According to DFT-HSE06, an In vacancy near the pseudomorphic In0.5Ga0.5As/InP(001) interface (at a depth of 0.8 Å in the InP from interface 1, with 2 As + 2 P as nearest neighbors) (remark: one site in one model; a metastable level; the defect moves or rebonds away from this site; this method missed its lab check) has a vertical transition level relative to the valence band maximum of In0.5Ga0.5As, q = +3 → +2 of 0.70 eV, a reorganisation energy released in charge state +2 after vertical charge transition from +3 of 0.49 eV and a mass-weighted atomic displacement on charge capture or emission, ΔQ (+3/+2) of 10.2 amu^½ Å.